Simulation summary

Crystal  Space group  System  Theory  Remark  Result
titanium nickel tin  I-4m2, No. 119  point defect Au_Ni, biaxial ε∥ = +0.75% on (001), doping level 1/8  MACE-MPA-0+D3(BJ) (machine-learned potential)  -  substitution energy 0.64 eV
Ti₂HfCN₂  I4/mmm, No. 139  point defect Pb_Ti, site fraction 1/10  r2SCAN meta-GGA  doubtful: it includes the strain energy of another functional's geometry  substitution energy 7.77 eV
Hf2Ti3CN4  R-3m  V substituting for Ti (site 2 of 2), 1 in 12  GGA-PBEsol  -  electronic DOS in a window of about ±0.4 eV centered on the Fermi energy 0.365 states/eV per atom
Al₆P₂As₃Sb(010) slab  Cm, No. 8  12.1 Å thick layer  GGA-PBEsol  -  valence band maximum below the vacuum level 5.26 eV
willemite-II Si3N4  I-43d  neutral Si vacancy, 28-atom cell  TPSS  -  net spin magnetisation per cell 4 μB; maximum site-projected spin moment 0.468 μB
tantalum niobium nitride (TaNbN₂)  P-6m2, No. 187  -  DFT-LDA  doubtful: it includes the strain energy of another functional's geometry  ΔEf -1.79 eV per atom
MnBi₂Se₂Te₂  R-3m, No. 166  -  PBE+D3(BJ)  -  lattice parameter a 4.147 angstrom; lattice parameter c 39.36 angstrom
hafnium tungsten oxide (HfWO₄)  Pc, No. 7  -  GGA-PBEsol  -  mean atomic volume 10.8 Å^3/atom